Computed values

Pt2Al3 in P-3m1, Pb substituting for Al (11-fold site), 1 in 27 | DFT-PBEsol | average DOS within approximately ±0.4 eV of the Fermi level 0.186 states/eV per atom
Sr₂NbO₄ in I4/mmm, no. 139 | DFT-r2SCAN | average DOS within approximately ±0.4 eV of the Fermi level 0.359 states/eV per atom
Ir3CuAl4 in P4/mmm | DFT-r2SCAN | average DOS within approximately ±0.4 eV of the Fermi level 0.188 states/eV per atom
TiCu₂Al in Fm-3m, no. 225, substitutional rhenium on the titanium site, substitution level 1/8 | DFT-HSE06 | average DOS within approximately ±0.4 eV of the Fermi level 0.362 states/eV per atom
Sn₂Se₃ in R-3m, no. 166, neutral selenium vacancy (3-fold site), 35-site supercell | rVV10 | average DOS within approximately ±0.4 eV of the Fermi level 0.458 states/eV per atom
L21 MnCo₂Si, substitutional germanium on the cobalt site, substitution level 1/16 | DFT-HSE06 | average DOS within approximately ±0.4 eV of the Fermi level 0.165 states/eV per atom | near-EF spin polarization 74.22 % | net spin magnetization integrated over the cell 45 μ_B | maximum local spin moment 3.584 μ_B
W₂Ti₂Mo₄Se₁₅S in P1, no. 1 | TM | average DOS within approximately ±0.4 eV of the Fermi level 0.362 states/eV per atom
NbAu₂ in P6/mmm, no. 191 | r2SCAN+D3(BJ)-ATM | average DOS within approximately ±0.4 eV of the Fermi level 0.343 states/eV per atom
V2WMoS8 in P3m1, neutral S vacancy (site 6 of 8), 36-atom cell | HSE06+D3(BJ) | average DOS within approximately ±0.4 eV of the Fermi level 0.061 states/eV per atom | near-EF spin polarization -7.33 % | net spin magnetization integrated over the cell 6.027 μ_B | maximum local spin moment 1.085 μ_B
Ti₃Pd₅ in P4/mmm, no. 123, substitutional hafnium on the titanium site (next to 9 Pd and 5 Ti), substitution level 1/12 | HISS | average DOS within approximately ±0.4 eV of the Fermi level 0.415 states/eV per atom
Hf₂Zr₃N₄ in P-3m1, no. 164 | DFT-r2SCAN | average DOS within approximately ±0.4 eV of the Fermi level 0.411 states/eV per atom
BiSb2GaTe6 in Cm | HISS (remark: doubtful: the average over energy may be far from the value at the Fermi level itself, and can even change the other way) | average DOS within approximately ±0.4 eV of the Fermi level 0.144 states/eV per atom
fluorite-type AuAl₂ | vdW-DF3-opt2 | average DOS within approximately ±0.4 eV of the Fermi level 0.300 states/eV per atom
Sc₃Pd₁₂In in P4/mmm, no. 123, substitutional zinc on the palladium site (site 4 of 5), Zn doping level: 8.33% | r2SCAN+SOC | average DOS within approximately ±0.4 eV of the Fermi level 0.366 states/eV per atom
Y₂IrNi₃Ga₄ in P-4m2, no. 115, neutral gallium vacancy (site 1 of 3), 30-site supercell | DFT-PBEsol | average DOS within approximately ±0.4 eV of the Fermi level 0.593 states/eV per atom
Nb3Ge in Cmcm | r2SCAN+D3(BJ)-ATM | average DOS within approximately ±0.4 eV of the Fermi level 0.621 states/eV per atom
SrPt₄Ga₂Al in R-3m, no. 166 | HSE12s | average DOS within approximately ±0.4 eV of the Fermi level 0.316 states/eV per atom
Zr₂Si in I4/mcm, no. 140, substitutional vanadium on the zirconium site, substitution level 1/16 | DFT-PBEsol | average DOS within approximately ±0.4 eV of the Fermi level 0.595 states/eV per atom
LaScPd₆ in P4/mmm, no. 123, neutral scandium vacancy, 32-site supercell | DFT-HSE06 | average DOS within approximately ±0.4 eV of the Fermi level 0.333 states/eV per atom
TaWCN in P-6m2, no. 187, neutral nitrogen vacancy, 32-site supercell | HSEsol | average DOS within approximately ±0.4 eV of the Fermi level 0.232 states/eV per atom
CuNi₂GeO₆ in R3, no. 146, neutral nickel vacancy (site 1 of 2), 40-site supercell | AM05 | average DOS within approximately ±0.4 eV of the Fermi level 0.556 states/eV per atom | maximum local spin moment 1.256 μ_B
YFePdSi₂ in I-4m2, no. 119 | HSEsol | average DOS within approximately ±0.4 eV of the Fermi level 0.270 states/eV per atom
Fe₂B in I4/mcm, no. 140, substitutional magnesium on the iron site, substitution level 1/16 | DFT-r2SCAN | average DOS within approximately ±0.4 eV of the Fermi level 0.464 states/eV per atom | near-EF spin polarization -40.75 % | net spin magnetization integrated over the cell 32.77 μ_B | maximum local spin moment 2.430 μ_B
TiVCSi in Pmm2, neutral C vacancy, 32-atom cell | DFT-PBEsol | average DOS within approximately ±0.4 eV of the Fermi level 0.700 states/eV per atom